Task: estimate the LAK with a full core hole on r²SCAN geometries result for an O atom (neighbours Ga at 1.84 Å (which has 4 O), Ga at 1.84 Å (4 O), Zn at 2.03 Å (4 O); 3.77 Å from the defect) at an O vacancy (charge 0; the missing O was bonded to 1 In and 2 Ga; nearest metals Ga at 1.9 Å, In at 2.2 Å, Ga at 3.0 Å, In at 3.0 Å and Zn at 3.5 Å) in non-crystalline InGaZnO4 (broadened by 1 eV, energy scale aligned to the experimental peak of ZnO) (remark: not checked against measurements; a learned potential made the glass; includes a lasting rearrangement of the glass).
Answer: peak cross-section of the O K-edge absorption (1st of 4 peaks) 1.06 Mb, peak cross-section of the O K-edge absorption (2nd of 4 peaks) 1.00 Mb, peak cross-section of the O K-edge absorption (3rd of 4 peaks) 0.61 Mb and peak cross-section of the O K-edge absorption (4th of 4 peaks) 0.39 Mb